Simulation summary

* MgCd2Hg2O5 (C2/m, monoclinic): DFT-PBEsol (remark: doubtful: the cell and its end members may not have kept one structure) E_mix (ref. MgCd4O5 and MgHg4O5, both I4/m) 2.542 meV atom⁻¹